We ran PBE on a rock-salt TaC(100) slab in #225 and found that its work function is 3.7 eV. Experiment gives TaC (Fm-3m) a work function of 3.8 eV.
When the (210) surface of TiBe in Pm-3m is calculated with r2SCAN, the work function is 3.9 eV.
When a Ba2PtAg(001) slab in #11 is calculated with r2SCAN, the work function is 1.9 eV.
We ran r2SCAN on a BaAuIn(101) slab in #62 and found that its work function is 2.1 eV.
We ran r2SCAN+rVV10 on the (101) surface of SrNi2Ge2 in I4/mmm (no spin) and found that its work function is 4.4 eV.
We ran r2SCAN+rVV10 on a Zr11Te8(10-1) slab in #12 and found that its work function is 3.7 eV.
We ran PBE on a CaLu3O2N2(0001) slab in #166 and found that its work function is 3.4 eV.
When a Zr3Nb2Ga4(11-22) slab in #193 is calculated with r2SCAN, the work function is 4.1 eV.
We ran r2SCAN+rVV10 on the (100) surface of BiNiSe in P213 and found that its work function is 4.4 eV.
When the (001) surface of WAs in P4/nmm is calculated with PBE, the work function is 4.7 eV.
When a face-centered cubic Au(100) slab is calculated with PBE, the work function is 5.1 eV. In experiments on it, the work function is 5.22 eV (fcc, single crystal, (100) face).
We ran r2SCAN on a MgPtSi(101) slab in #62 and found that its work function is 3.6 eV.
We ran r2SCAN on the (10-10) surface of CaAcNi4 in P63mc (no spin) and found that its work function is 2.6 eV.
We ran r2SCAN on a LaPdGe(110) slab in #109 and found that its work function is 3.6 eV.
We ran r2SCAN on the (001) surface of ThIr2Si2 in I4/mmm and found that its work function is 2.6 eV.
When a CsCl-type ScCu(211) slab is calculated with r2SCAN, the work function is 3.4 eV.